Calculated properties

non-crystalline Ru36Al24O40, rapidly cooled from the liquid state / PBEsol (remark: its elements have begun to separate, so it may depend on the cell's size; a learned potential made the glass) / typical distance from Al to the nearest Al 2.77 Å / typical distance from Al to the nearest Ru 3.12 Å / typical distance from Al to the nearest O 1.76 Å / typical distance from Ru to the nearest Ru 2.46 Å / typical distance from Ru to the nearest O 2.23 Å / typical distance from O to the nearest O 2.52 Å